TaNbO5 [Pm, monoclinic], (010)-plane biaxial strain: +1% by DFT (LDA) (remark: doubtful) → m_e* 0.66 m_e
In2AlN3 [I-4m2] by DFT-PBE → m_e* 0.07 m_e
delafossite copper indium oxide by DFT-PBEsol → m_e* 0.49 m_e
ordered Sn0.25Ge0.25Si0.5O2 [Cmm2, orthorhombic], -3% biaxial strain in (001), no Poisson relaxation by optB86b-vdW → m_e* 0.36 m_e
WN2 (tungsten dinitride) [Fd-3m, cubic] by DFT-r2SCAN → m_e* 0.16 m_e
YAl3InN5 [Imm2, orthorhombic] by DFT-r2SCAN → m_e* 0.47 m_e
ordered Hf0.5Zr0.5GeO4 [C2/m, monoclinic] by DFT-PBE → m_e* 0.34 m_e
TiWO5 [Pm, monoclinic], (001)-plane biaxial strain: -2% by DFT-r2SCAN → m_e* 0.66 m_e
ordered Ga0.5Al0.5As [Cm, monoclinic] by DFT-PBE → m_e* 0.07 m_e
Ti2PbSnO6 [R-3, rhombohedral] by rSCAN (remark: doubtful) → m_e* 2.21 m_e
K2SnBr6 (potassium hexabromostannate) [Fm-3m, cubic], pressure: 2 GPa by DFT (LDA) → m_e* 0.19 m_e
brookite (titanium dioxide), ε_[001] = -2%, uniaxial by DFT (LDA) → m_e* 1.64 m_e [expt.: unstrained TiO2 (anatase, I41/amd): electron mass 1 m_e (approximate)]
zinc-blende boron antimonide by DFT-r2SCAN → m_e* 0.31 m_e
Ta2O5 [Pmmn] by DFT-PBEsol → m_e* 0.41 m_e
ordered Ge0.5Si0.5O2 [Cmmm, orthorhombic] by DFT (LDA) → m_e* 0.35 m_e
YCl3 [R-3], at 1 GPa by optB88-vdW → m_e* 1.53 m_e